Calculated properties

## MgPSeS2 (C2/m), sulfur vacancy, optimal growth conditions for forming the defect
r2SCAN+rVV10 with HSE06 band edges results
E_form (E_F at midgap): 0.98 eV

## BaZrO3 (R-3c), substitutional nitrogen on the oxygen site, optimal growth conditions for forming the defect
r2SCAN with HSE06 band edges results
remark: further charges may be stable
E_form (E_F at midgap): 1.47 eV

## ordered ZnTe0.5S0.5 (Cm), substitutional promethium on the zinc site, Wyckoff position 2a at (0.74, 0, 0.2), chemical potentials most favourable to the defect
r2SCAN with HSE06 band edges results
E_form (E_F at midgap): 1.15 eV

## beta-Si3N4 (P63/m), Na on Si's site, in the growth that favours it most
r2SCAN with HSE06 band edges results
E_form (E_F at midgap): 5.60 eV

## RbDyS2 (R-3m), dysprosium vacancy, optimal growth conditions for forming the defect
r2SCAN+rVV10 with HSE06 band edges results
remark: further charges may be stable
E_form (E_F at midgap): 2.81 eV

## Sr2MgMoO6 (I4/m), interstitial H, in the growth that favours it most
r2SCAN with HSE06 band edges results
remark: further charges may be stable
E_form (E_F at midgap): 0.14 eV

## Ag2PO3F (C2/c), substitutional carbon on the oxygen site, 8f position, fractional coordinates 0.18, 0.34, 0.32, synthesis conditions most favouring the defect
r2SCAN with HSE06 band edges results
E_form (E_F at midgap): 6.16 eV

## Cs2UO2(P2O7) (Pmmn), hydrogen interstitial defect, optimal growth conditions for forming the defect
r2SCAN with HSE06 band edges results
E_form (E_F at midgap): 0.06 eV

## Bi2O2(TeO3) (Aem2), oxygen vacancy, Wyckoff position 4a at (0, 0, 0.27), chemical potentials most favourable to the defect
r2SCAN+rVV10 with HSE06 band edges results
remark: further charges may be stable
E_form (E_F at midgap): 0.13 eV

## MgSnAsP (I212121), substitutional oxygen on the phosphorus site, optimal growth conditions for forming the defect
r2SCAN+rVV10 with HSE06 band edges results
E_form (E_F at midgap): 2.78 eV

## Ag3Sn2Ge3P6 (I-43m), substitutional carbon on the phosphorus site, optimal growth conditions for forming the defect
r2SCAN with HSE06 band edges results
E_form (E_F at midgap): 2.01 eV

## Ag2SnGeS4 (Pmn21), silver on the tin site, optimal growth conditions for forming the defect
r2SCAN with HSE06 band edges results
E_form (E_F at midgap): 0.06 eV

## CoAs2 (P21/c), substitutional sulfur on the arsenic site, Wyckoff position 4e (0.16, 0.13, 0.83), at the chemical potential limit most favorable to the defect
r2SCAN with HSE06 band edges results
E_form (E_F at midgap): 0.14 eV

## K2HfH6 (P-62m), hafnium on the potassium site, in equilibrium with the host's decomposition products
r2SCAN with HSE06 band edges results
E_form (E_F at midgap): 1.95 eV

## stannite Cu2CdSnS4, substitutional europium on the cadmium site, optimal growth conditions for forming the defect
r2SCAN with HSE06 band edges results
E_form (E_F at midgap): 1.08 eV

## BaBi2B4O10 (P21/c), substitutional praseodymium on the bismuth site, Wyckoff position 4e (0.48, 0.18, 0.62), at the chemical potential limit most favorable to the defect
r2SCAN with HSE06 band edges results
remark: further charges may be stable
E_form (E_F at midgap): 0.47 eV